Calculated properties

r2SCAN with spin–orbit coupling run on Cs2(SH)Cl (P4/nmm) finished: valence spin splitting = 0.00 meV, valence spin splitting coefficient α = 0.00 eV Å, conduction spin splitting = 0.00 meV, conduction spin splitting coefficient α = 0.00 eV Å
r2SCAN with spin–orbit coupling run on HfFeIn5 (P4/mmm) finished: orbital moments (spins along c, Fe) = 0.078 μB, orbital moments (spins along a, Fe) = 0.101 μB
r²SCAN run on Cu2ZnGaS4 (I-42m) finished: interband ε2 (3 eV) = 0.65, interband ε2 (5 eV) = 6.1
r²SCAN run on TaCrFe4 (P-3m1) finished: states at the Fermi level = 0.81 per eV per atom
r²SCAN run on SrCoNi2 (R-3m) finished: electrons per atom (filled shells, Co 3d) = 7.7, band centre from the Fermi level (filled shells, Co 3d) = -2.73 eV, electrons per atom (filled shells, Ni 3d) = 8.9, band centre from the Fermi level (filled shells, Ni 3d) = -1.96 eV
r²SCAN run on Ca2Ga3Ge (Pmm2) finished: mean Bader basin volume (Ca) = 15.1 Å³, mean Bader basin volume (Ga) = 25.4 Å³, mean Bader basin volume (Ge) = 29.4 Å³
r²SCAN run on Zn2Ti3O8 (R-3m) finished: formation energy = -2.7 eV/atom
r2SCAN+rVV10 run on CsTi3Bi5 (P6/mmm) finished: wavelength (dip in reflectance) = 430 nm, reflectance (dip in reflectance) = 36 %